DFT results

crystal & symmetry & case & functional & remark & result \\
\hline
monoclinic HfO2 & P21/c & S on O's site next to interstitial Cu, charge 0, spin 1/2, on the O site with 3 Hf at a mean 2.08 Å, about C1 symmetry, nucleus: O with 4 Hf at 2.10 to 2.26 Å and 1 Cu at 2.31 Å, 2.31 Å from the atom with the most spin & r²SCAN on HSE06 geometries & this charge is never the stable one; in a test radical the isotropic part was over 25% off the all-electron value & ¹⁷O A$_{iso}$ -61.3 MHz; ¹⁷O dipolar hyperfine coupling T (A∥ = a$_{iso}$ + 2T) -10.7 MHz \\
α-Al2O3 & R-3c & C on Al's site next to Zr on Al's site, charge -1, spin 1/2, about C1 symmetry, nucleus: O with 3 Al at 1.76 to 1.84 Å, 2.49 Å from the atom with the most spin & PBEsol on HSE06 geometries & this charge is never the stable one & ¹⁷O A$_{iso}$ -39.2 MHz; ¹⁷O dipolar hyperfine coupling T (A∥ = a$_{iso}$ + 2T) -8.03 MHz; nuclear quadrupole coupling constant of ¹⁷O 2.21 MHz; local spin population from Voronoi analysis 0.052 electrons \\